DFT results

| Compound | Space group | Method | Result |
|---|---|---|---|
| TlAgSe | P-62m | HSE06 | computed bandgap energy 0.00 eV |
| monoclinic BaLu<sub>2</sub>F<sub>8</sub> | No. 12 | PBE | formation enthalpy -4.00 eV atom⁻¹ |
| LiV3N4 | Pnnm | r²SCAN | shear modulus G 195 GPa; Young's modulus 475 GPa |
| tetragonal GdRhP | No. 109 | r²SCAN | formation enthalpy -1.36 eV atom⁻¹ |
| K3Pt5Au | Imma | r²SCAN | formation enthalpy -0.30 eV atom⁻¹ |
| layered LiMoO<sub>2</sub> | No. 166 | HSE06 | crystal density 6.38 g/cc |
| orthorhombic ScPt<sub>2</sub>Ge | No. 62 | r²SCAN | mean atomic volume 16.8 Å^3/atom |
| chalcopyrite cadmium tin arsenide | No. 122 | PBE | net magnetization 0.00 μ_B/atom |
| orthorhombic CoScTe | No. 62 | r²SCAN | bulk elastic modulus 98 GPa |
| TcCo2RhP2 | Pmn21 | r2SCAN+rVV10 | largest site-resolved magnetic moment 1.08 Bohr magnetons; μ<sub>0M</sub> 0.49 T; magnitude of the spin polarisation of the Fermi-level density of states 23 %; E(lowest non-FM order) − E(FM) 11.1 meV per magnetic atom |
| NiCoFeO4 | P4122 | r2SCAN+U | largest site-resolved magnetic moment 3.92 Bohr magnetons; μ<sub>0M</sub> 0.49 T; E(lowest non-FM order) − E(FM) -225 meV per magnetic atom |
| tetragonal LiV<sub>4</sub>O<sub>8</sub> | No. 119 | r²SCAN | crystal density 4.02 g/cc; E<sub>hull</sub> (compound itself excluded from the hull) 93 meV per atom; cohesive energy E<sub>c</sub> 5.86 eV atom⁻¹; total density of states (TDOS) at E<sub>F</sub> 0.06 per eV per atom |